Computed values

formula	space group	functional	enthalpy of mixing ΔH_mix from the P42/mnm end members ZrFe₄Si₂ and ZrFe₄Ge₂ [meV atom⁻¹]	Poisson's ratio (Hill)	vL (polycrystal) [km s⁻¹]	aggregate shear-wave velocity VS [km s⁻¹]	Debye temperature from elastic constants [K]
Zr₂Fe₈SiGe₃	Amm2	PBEsol	0.164	0.297	6.379	3.425	487.2